Computed values

When PdNiGe2 (space group Pmc21) is calculated with DFT (PBEsol), the electronic DOS in a window of about ±0.2 eV centered on the Fermi energy is 0.259 states/eV per atom.

When a (010)-oriented surface of Pd₄Ni₂Si₃ (space group Amm2, No. 38) (21.2 Å thin film) is calculated with MACE-MPA-0 (machine-learned potential), the E_surf is 1.7 J m-2.